First-principles data

With GGA-PBEsol, we obtain for the (100) surface of Ru3Pt (Imm2) (8.1 Å film) a specific surface energy of 3.35 J/m2.